First-principles data

When Ca2AuO2Cl (#166) is calculated with r2SCAN+rVV10, the volume is 18.6 Å³/atom. When MgHgSiTe4 (I-4) (no spin) is calculated with r²SCAN, the volume is 33.0 Å³/atom. When Cs2Cu2TiS4 (#132) is calculated with HSEsol, the volume is 24.0 Å³/atom. When VNiB2 (#62) is calculated with r²SCAN, the volume is 8.6 Å³/atom. When Cs2MnFeCl6 (#164) is calculated with r2SCAN+rVV10, the volume is 26.8 Å³/atom. We ran GGA-PBE on Cs2NaGaF6 (#225) and found that its volume is 17.4 Å³/atom. When Zr13Co14Sn7Te6 (#146) is calculated with r²SCAN, the volume is 18.4 Å³/atom. We ran r2SCAN+rVV10 on Ac2NiPdO6 (#14) and found that its volume is 12.6 Å³/atom. We ran r²SCAN on In2PaF7 (#15) and found that its volume is 16.8 Å³/atom. We ran r²SCAN on NaCo2ScO6 (#26) and found that its volume is 9.2 Å³/atom. We ran r²SCAN on CdZnTe2 (#115) and found that its volume is 31.8 Å³/atom. When ScNbO4 (#2) is calculated with r²SCAN, the volume is 11.0 Å³/atom. When V5MoGe2B (#38) is calculated with r²SCAN, the volume is 13.0 Å³/atom. We ran r2SCAN+rVV10 on LiAl3Sb2Te2 (P-4m2) and found that its volume is 29.3 Å³/atom. When MnFe2F9 (#123) is calculated with GGA-PBE, the volume is 14.7 Å³/atom. We ran r2SCAN+U on Mn7O8(AsO4) (F-43m) and found that its volume is 11.0 Å³/atom.